| Formula | Space group | Case | Theory | Remark | Result |
|---|---|---|---|---|---|
| monoclinic La1 Nb2 Ni9 | C2/m | neutral niobium monovacancy (V_Nb), supercell of 36 atoms | vdW-DF | - | electronic density of states near the Fermi level (within about 0.4 eV) 1.111 states/eV per atom |
| tetragonal Ga4 Ir3 Pt1(110) surface | P4/mmm | 8.2 Å thick layer | r2SCAN | - | electronic density of states near the Fermi level (within about 0.2 eV) 0.406 states/eV per atom |
| cubic Fe1 Ta1(110) surface | Pm-3m | 6.4 Å thick layer | HISS | - | net spin moment 0.48 μB/atom |
| Y3NiIn2Ga3 | P-62m | (10-10) surface, 12.3 Å film | BEEF-vdW | doubtful: it includes the strain energy of another functional's geometry | surface energy σ 0.87 J m-2 |